DFT results

Compound, Space group, System, Functional, Remark, E_surf [J/m^2], measured
PdNiGe2, P21/m, "(010) surface, 3.6 Å film", DFT-PBE, -, 0.98, -
tetragonal AgYTe2, P-421m, "(100)-oriented surface, 6.9 Å thick", DFT-PBE, doubtful: it includes the strain energy of another functional's geometry, 0.29, -
tetragonal Pd2ThSi2, I4/mmm, "(100)-oriented surface, 6.3 Å thick", DFT (LDA), -, 1.92, -
baddeleyite TiO2, -, "(001)-oriented surface, 7.5 Å thick", DFT-PBE, -, 0.52, "TiO2 (rutile, P42/mnm): mean surface energy 2.2 J/m² (calorimetry)"
cuprostibite (Cu2Sb), -, "(001)-oriented surface, 12.3 Å thick", DFT-PBE, -, 0.45, -
ω-Ti, -, "(10-10)-oriented surface, 10.6 Å thick", DFT-PBE, -, 2.42, Ti (P63/mmc): mean surface energy 1.7 J/m²
orthorhombic MoW2Si6, Immm, "(001)-oriented surface, 9.7 Å thick", DFT-r2SCAN, doubtful: it includes the strain energy of another functional's geometry, 2.89, -
rutile GeO2, -, "(100)-oriented surface, 11.2 Å thick", PBE+D3(BJ), doubtful: it includes the strain energy of another functional's geometry, 1.15, -
cubic LiAu3, Pm-3m, "(111)-oriented surface, 11.5 Å thick", DFT-PBE, doubtful: it includes the strain energy of another functional's geometry, 0.81, -
B2 RhFe, Pm-3m, "(110)-oriented surface, 8.5 Å thick", DFT-PBE, -, 1.90, -
rhombohedral GeBi2S2Te2, R-3m, "(10-11)-oriented surface, 10.6 Å thick", DFT-PBE, -, 0.07, -
orthorhombic Nb2AsP, Imm2, "(010)-oriented surface, 5.2 Å thick", DFT (LDA), doubtful: it includes the strain energy of another functional's geometry, 2.87, -